* isolated neutral Tc–I atom pair, lowest-energy electronic solution found, classical scattering integral over the repulsive part of the pair potential, energy as ECM: scalar-relativistic Hartree-Fock (remark: not checked against measurements) MTCS at 100 eV 5.73 Å², MTCS at 300 eV 3.61 Å², MTCS at 1000 eV 1.96 Å², MTCS at 3000 eV 1.06 Å²